Q: What does r²SCAN give for Sc2TiSe4 (space group C2/m)?
A: The m_e* (8° from [001]) is 0.83 mₑ, the electron effective mass along b is 1.6 mₑ and the electron effective mass at 8° from the normal to the bc plane is 1.9 mₑ.

Task: estimate the r2SCAN+rVV10 result for monoclinic Ho2ScSe6Tl3 (space group C2/m).
Answer: m_e*[100] 0.64 mₑ, electron effective mass along b 0.75 mₑ and electron effective mass perpendicular to the ab plane 6.0 mₑ

Q: What does r2SCAN+rVV10 give for triclinic Bi10Ca2O17 (space group P1)?
A: The electron effective mass at 11° from the normal to the ac plane is 0.83 mₑ, the electron effective mass m_e* at 2° from a is 2.3 mₑ and the electron effective mass at 4° from the normal to the ab plane is 6.8 mₑ.

Task: estimate the r2SCAN+rVV10 result for monoclinic CrGeRbSe3 (space group P2_1/m).
Answer: electron effective mass along an axis tilted 16 degrees from [101] 0.50 mₑ, electron effective mass along b 0.68 mₑ and electron effective mass along an axis tilted 3 degrees from [10−1] 2.3 mₑ

Q: What does r²SCAN give for monoclinic O13S4Sr (space group C2/c)?
A: The electron effective mass along b is 0.73 mₑ, the electron effective mass along an axis tilted 14 degrees from [101] is 0.79 mₑ and the electron effective mass along an axis tilted 12 degrees from [10−1] is 1.0 mₑ.

Task: estimate the r²SCAN result for triclinic Bi14CrO24 (space group P1).
Answer: electron effective mass along an axis tilted 7 degrees from [01−1] 28 mₑ and m_e* at 19° from b 40 mₑ

Q: What does r2SCAN+rVV10 give for Rb8Au2O3 (space group C2/m)?
A: The electron effective mass m_e* at 8° from a is 0.35 mₑ, the electron effective mass along b is 0.66 mₑ and the electron effective mass at 8° from the normal to the ab plane is 0.67 mₑ.

Q: What does r²SCAN give for triclinic N2OZr2 (space group P1)?
A: The electron effective mass along an axis tilted 6 degrees from [011] is 0.67 mₑ, the electron effective mass along an axis tilted 2 degrees from [110] is 0.75 mₑ and the electron effective mass along an axis tilted 6 degrees from [101] is 0.82 mₑ.